First-principles data

Crystal & Space group & Method & Result \\
\hline
ordered Sn0.5Ge0.25Si0.25 & R3m & PET-OMat-S (machine-learned potential) & elastic constant C44 23.73 GPa; isotropic Poisson ratio (VRH) 0.274; empirical Vickers hardness estimate 3.503 GPa; vL (polycrystal) 3.923 km/s; polycrystalline transverse sound velocity 2.189 km/s; ΘD (elastic) 236.2 K \\
Ir-Co-Ga compound IrCo2Ga3 & P4/mmm & PET-OMat-S (machine-learned potential) & elastic constant C44 82.91 GPa; isotropic Poisson ratio (VRH) 0.331; vL (polycrystal) 4.938 km/s; polycrystalline transverse sound velocity 2.483 km/s; ΘD (elastic) 354.7 K \\
Ti-Mo-W-Fe compound TiMoW2Fe8 & P3m1 & PET-OMat-S (machine-learned potential) & elastic constant C44 80.52 GPa; highest Γ-point phonon frequency of the simulation cell 372.4 cm^-1; alloy formation enthalpy from the P3m1 parent compounds TiMo3Fe8 and TiW3Fe8 -1.882 meV/atom \\
Si3GeSn2 & I-4m2 & PET-MAD-S 1.6 (machine-learned potential) & elastic constant C44 46.67 GPa \\
Cu2AlN2I & I-4m2 & PET-OMAD-S (machine-learned potential) & elastic constant C44 27.98 GPa \\
Li4In3GaSe8 (lithium indium gallium selenide) & R3m & MACE-MPA-0+D3(BJ) (machine-learned potential) & elastic constant C44 11.13 GPa; highest Γ-point phonon frequency of the simulation cell 434.3 cm^-1; alloy formation enthalpy from the R3m parent compounds LiInSe2 and LiGaSe2 0.504 meV/atom; isotropic Poisson ratio (VRH) 0.337; vL (polycrystal) 3.524 km/s; polycrystalline transverse sound velocity 1.748 km/s \\
Ti-Cu-Al compound Ti2CuAl & P4/mmm & PET-MAD-S 1.6 (machine-learned potential) & elastic constant C44 94.32 GPa; isotropic Poisson ratio (VRH) 0.275 \\
BiSbSe3 & R3m & PBE+D3(BJ) & elastic constant C44 37.60 GPa \\